Computed values

Formula & Case & Method & Remark & Initial-state O 1s binding-energy shift (relative to its element's mean in the defect-free film) [eV] & Initial-state O 1s binding-energy shift (relative to the same atom without the defect) [eV] \\
\hline
non-crystalline In-Ga oxide of metal composition In:Ga = 1:5 & O atom (bonded to 3 Ga; 2.70 Å from the defect) at an O vacancy holding one H (charge -1; as H on metal; the missing O was bonded to 1 In and 2 Ga; nearest metals Ga at 1.4 Å, Ga at 1.6 Å, In at 2.4 Å, Ga at 2.8 Å and Ga at 3.4 Å) & r2SCAN meta-GGA & not checked against measurements; a learned potential made the glass; metals trap two of the electrons, and in HSE06 such forms are almost never as stable as charge +1; without the cell's charged background, about 0.2 eV higher per unit of positive charge; with the core hole its sign may differ & 0.12 & -0.16 \\